Calculations on the reaction Ir(hfac)(CO)$_2$* → Ir(hfac)(CO)* + CO* on Ir(111) precovered with 5.0 O per nm² (1.61 nm² cell, hfac: hexafluoroacetylacetonate) with rev-vdW-DF2 yield an Ir-C bond length in the transition state (breaking bond) of 2.93 Å, a ν‡ (magnitude of the imaginary frequency, fixed slab) of 47 cm-1, a q$_{Bader}$(ads) at the TS of -0.13 e and a zero-point vibrational energy correction to the forward reaction barrier of -0.01 eV.
Calculations on the reaction Ir(C2H4)2(Cp)* → Ir(C2H4)(Cp)* + C2H4* on Si-terminated IrSi(011) (axes b < a < c) with rev-vdW-DF2 (remark: the saddle has no imaginary mode on a rigid slab) yield an Ir-C bond length in the transition state (breaking bond) of 3.20 Å, a q$_{Bader}$(ads) at the TS of -0.95 e and a zero-point vibrational energy correction to the forward reaction barrier of -0.11 eV.